DFT results

crystal; space group; system; functional; remark; result; experimental value
orthorhombic CaMgF4; #65; Li-on-Mg substitution, on 1 of 4 sublattice sites; PET-OMat-S (machine-learned potential); -; substitutional energy 5.0 eV; -
BaSrTi2O6; R3m; -; rigid-ion Morse (force field); doubtful; atomic volume 12 Å^3/atom; -
titania(B); -; (001) slab, film thickness 12.7 Å; PBE; -; E_vac − E_CBM 4.4 eV; TiO2 (phase not stated): electron affinity 4 eV
orthorhombic Cs2SiCl3F3; #42; -; AM05; doubtful: it includes the strain energy of another functional's geometry; Cs2SiF6–Cs2SiCl6 mixing energy (Fm-3m endmembers as reference) 6.695 meV atom⁻¹; -